DFT results

Task: estimate the PBEsol result for SnCd3Se2Te2 (C2/m).
Answer: cell parameter a 13.81 angstrom, unit cell dimension b 4.182 angstrom, lattice parameter c 7.196 angstrom, ρ_calc 7.066 g cm⁻³, mean nearest-neighbour distance 2.851 angstrom and conventional unit-cell parameter β 100.6 degrees

Q: What does RPBE give for TaGeSi (I4mm) (on the lattice of WGeSi)?
A: The near-Fermi-level density of states (DOS, window half-width ≈ 0.2 eV) is 0.273 states/eV per atom.

Task: estimate the PBE result for SnSi4Ge5 (I-4m2) (+1% uniaxial strain along [001]).
Answer: atomic volume 23.6 Å3/atom

Q: What does PBE give for B2 ScRu (Pm-3m) (-1.2% uniaxial strain along [001])?
A: The near-Fermi-level density of states (DOS, window half-width ≈ 0.2 eV) is 0.958 states/eV per atom, the average vF is 4.969 10⁵ m/s, the strain energy per atom is 1.549 meV per atom and the uniaxial stress (+ tensile, − compressive) is -2.379 GPa.